Crystal, Case, Theory, Remark, Result
P2_1/m Ta2Se3(10-1) on a F-43m CdSe(110) substrate, -, r²SCAN+rVV10 with HSE06 band edges, this method failed a lab check: a barrier's change between two metals on one substrate, electron Schottky barrier 0.00 eV; hole Schottky barrier 1.39 eV
Si substituting for Ge at the NiGe(101)/Ge(111) interface, incorporated dose: 1.79x10^14 at/cm2, r²SCAN, an idealized interface; this method failed its lab check, "dopant segregation energy (interface minus Ge bulk) -0.29 eV; interface segregation energy with respect to a bulk-like site in NiGe 0.08 eV; solute partitioning energy from germanium into NiGe -0.37 eV; n-type SBH modulation by the interfacial dopant, relative to the undoped contact 0.00 eV"
Pm-3m PaIr3(100) deposited on I4_1/amd Mg2NF(001), -, r²SCAN+rVV10, this method failed a lab check: work of separation, interfacial work of separation 2.44 J/m^2
Sc(0001)–LiF(001) interface, -, r²SCAN+rVV10 with HSE06 band edges, -, electron Schottky barrier 4.01 eV
MgAg deposited on β-Ga2O3(001), -, r²SCAN, -, specific interface energy γ_i -2.33 J/m^2
P6_3/mmc SrIn2P2(0001) deposited on P-3m1 Ge2Sb2Te5(0001), -, r²SCAN+rVV10, -, interfacial work of separation 1.01 J/m^2; minimum atom–atom distance between film and substrate 3.28 angstrom; dipole potential step across the interface -0.02 eV
BL PtTeSe, -, r²SCAN+rVV10, this method failed a lab check: work of separation, work of adhesion 0.384 J/m^2
Fm-3m TiN(100) on Fm-3m K2PdCl6(100), -, r²SCAN+rVV10, this method failed a lab check: work of separation, interfacial work of separation 0.54 J/m^2
CuAu(101)–W-terminated WC(0001) interface, -, r²SCAN+rVV10, -, interfacial work of separation 3.95 J/m^2; adhesion energy W_ad (capped at twice the metal's surface energy) 2.81 J/m^2; θ_c 0 deg; equilibrium interface separation d_eq 2.23 angstrom
HfSiS/GaTe monolayer contact, -, r²SCAN+rVV10 with HSE06 band edges, "this method failed a lab check: a barrier's change between two contacts, against spectra", electron Schottky barrier 1.108 eV; hole Schottky barrier 1.014 eV
P6_3/mmc Nd(0001) on an I4_1/a BaMoO4(101) substrate, -, r²SCAN+rVV10 with HSE06 band edges, this method failed a lab check: a barrier's change between two metals on one substrate; 4f levels left out, electron Schottky barrier 0.54 eV; hole Schottky barrier 4.98 eV
crystalline Ti3ScC4 deposited on HfO2, -, r²SCAN with HSE06 band edges, a learned potential made the glass; doubtful, hole Schottky barrier 4.394 eV
S occupying the Si site at the junction of C49 TiSi2(021) with Si(110), incorporated dose: 1.19x10^14 at/cm2, r²SCAN, another sort of site lies lower; an idealized interface; this method failed its lab check, "n-type SBH modulation by the interfacial dopant, relative to the undoped contact -0.01 eV"
YCo2 deposited on ZnO(0001), -, r²SCAN, -, specific interface energy γ_i -4.55 J/m^2
HfSiS/MoSe2 monolayer contact, -, r²SCAN+rVV10 with HSE06 band edges, "this method failed a lab check: a barrier's change between two contacts, against spectra", electron Schottky barrier 0.954 eV; hole Schottky barrier 0.851 eV
RhIn on diamond(110), -, r²SCAN with HSE06 band edges, this method failed its lab check, electron Schottky barrier 4.13 eV; hole Schottky barrier 1.17 eV
YZn12 on SiGe(110), -, r²SCAN with HSE06 band edges, this method failed its lab check, electron Schottky barrier 0.67 eV; hole Schottky barrier 0.36 eV
AlxGa1−xN (x = 0.0625)/InxGa1−xN (x = 0.25) interface on ZnO(0001), -, HSE06+SOC, -, band offset CBM(In0.25Ga0.75N) − CBM(Al0.0625Ga0.9375N) -0.638 eV; calculated band gap of Al0.0625Ga0.9375N 3.141 eV; calculated band gap of In0.25Ga0.75N 2.291 eV
I4/mmm TiAl3(101) deposited on Fddd TiGe2(111), -, r²SCAN+rVV10, -, interfacial work of separation 3.09 J/m^2; minimum atom–atom distance between film and substrate 2.47 angstrom; contact potential difference V_CPD 0.01 eV
Pm-3m TbMg(100) deposited on Fm-3m GeTe(100), -, r²SCAN+rVV10, this method failed a lab check: work of separation, interfacial work of separation 2.83 J/m^2
Zn3Hf deposited on SiO2, -, r²SCAN, a learned potential made the glass, effective work function of the metal on the dielectric 3.883 eV; vacuum work function of the electrode cleaved from the insulator 4.050 eV; work of adhesion W_ad for rigid separation 0.498 J/m^2
Zn substituting for Ga at the Pt(001)/GaN(0001) interface, incorporated dose: 1.42x10^14 at/cm2, r²SCAN, the reference site may not be converged; a lone dopant may differ; an idealized interface; this method failed its lab check on Si and Ge, interface segregation energy with respect to a bulk-like site in GaN -0.76 eV
Ta(110)–C54-type TiSi2(001) interface, -, r²SCAN+rVV10, this method failed its lab check, interfacial work of separation 4.82 J/m^2; adhesion energy W_ad (capped at twice the metal's surface energy) 4.82 J/m^2; θ_c 47 deg
P4/nmm ThOS(001) deposited on P2_1/m HfSe3(001), -, r²SCAN+rVV10, -, interfacial work of separation 0.29 J/m^2; minimum atom–atom distance between film and substrate 3.40 angstrom; dipole potential step across the interface 0.26 eV
Fm-3m ZrB12(111) on a P-3m1 SrMg2Sb2(0001) substrate, -, r²SCAN+rVV10 with HSE06 band edges, this method failed a lab check: a barrier's change between two metals on one substrate, electron Schottky barrier 0.62 eV; hole Schottky barrier 0.68 eV
Fm-3m LaSe(100) deposited on Pm-3m KMgH3(110), -, r²SCAN+rVV10, this method failed a lab check: work of separation, interfacial work of separation 0.71 J/m^2
In0.75Al0.25As/In0.8125Ga0.1875As0.6875P0.3125 on InP(110), -, HSE06+SOC, -, band offset CBM(In0.8125Ga0.1875As0.6875P0.3125) − CBM(In0.75Al0.25As) -0.173 eV; band offset VBM(In0.75Al0.25As) − VBM(In0.8125Ga0.1875As0.6875P0.3125) 0.026 eV; calculated band gap of In0.75Al0.25As 0.900 eV; calculated band gap of In0.8125Ga0.1875As0.6875P0.3125 0.753 eV
Fm-3m GeTe(111)/Pmn2_1 Cu2MgSiS4(010) junction, -, r²SCAN+rVV10 with HSE06 band edges, -, band offset VBM(GeTe) − VBM(Cu2MgSiS4) 1.43 eV; band offset CBM(GeTe) − CBM(Cu2MgSiS4) -1.39 eV
Fd-3m TiW(100) [bcc (100)] on P-4m2 HgCdTe2(001) [zincblende (100)], -, r²SCAN+rVV10 with HSE06 band edges, this method failed a lab check: a barrier's change between two metals on one substrate, electron Schottky barrier -0.62 eV; hole Schottky barrier 1.05 eV
Hf2Ga deposited on GaN(000-1), -, r²SCAN, -, specific interface energy γ_i -2.78 J/m^2
Zn(0001)–KTaO3(110) interface, -, r²SCAN+rVV10, -, equilibrium interface separation d_eq 2.40 angstrom
R-3m RbNdSe2(0001)/I4_1/a CaMoO4(112) junction, -, r²SCAN+rVV10 with HSE06 band edges, 4f levels left out, band offset VBM(RbNdSe2) − VBM(CaMoO4) 4.41 eV; band offset CBM(RbNdSe2) − CBM(CaMoO4) 2.10 eV